crystal	space group	method	result
KY2CuBr8	P-1	r2SCAN+rVV10	VBM-referenced center of mass of the occupied Br 4p partial DOS -3.01 eV
RbTl2VSe4	I-42m	r2SCAN+rVV10	VBM-referenced center of mass of the occupied V 3d partial DOS -1.62 eV; n(Se 4p) per atom summed over filled states 4.5; VBM-referenced center of mass of the occupied Se 4p partial DOS -1.57 eV